First-principles data

At the hybrid DFT (HSE06) level, rhenium substituting for vanadium in calcium metavanadate (C2/m, No. 12) (16.7% Re-doped) (remark: doubtful) shows a total spin magnetic moment of the cell of 2 μB.
According to DFT (r2SCAN), W substituting for Ti in Ti3AuH3 (Pm-3n) (1 in 12) has a DOS within ~0.4 eV of EF of 0.516 states/eV per atom.
At the DFT-PBEsol level, platinum substituting for cadmium in stannite-type CdCu2SiTe4 (1-in-4 replacement) shows a ΔE_sub of 1.00 eV.
At the DFT (r2SCAN) level, the (11-20) surface of PtAu3 (R-3m) (8.5 Å film) shows a nearest-neighbor distance averaged over all atoms of 2.745 Å, a film thickness (nucleus to nucleus) of 7.103 Å and a min. internuclear distance of 2.606 Å.
According to hybrid DFT (HSE06), the (100) surface of WCo3 (I4/mmm) (3.6 Å film) has a calculated bandgap of 0.00 eV.
At the PBEsol+DMFT level, ruthenium substituting for iron in FeIr2 (P-3m1, No. 164) (1-in-9 replacement) shows a max. long-lived d moment (PM state) of 1.788 μB and a maximum instantaneous local moment of a d shell of 2.413 μB.
At the vdW-DF3-opt2 level, a (100)-oriented Al4CoNi2 surface (C2/m, No. 12) (8.8 Å thick layer) (remark: doubtful: it includes the strain energy of another functional's geometry) shows a surface energy per unit area of 1.66 J/m².
At the MS-B86bl level, oxygen substituting for nitrogen (site 1 of 3) in sodium tricyanomethanide (P-1, No. 2) (1-in-18 replacement) shows a total spin magnetic moment of the cell of 1 μB and a largest single-site spin moment (m_max) of 0.312 μB.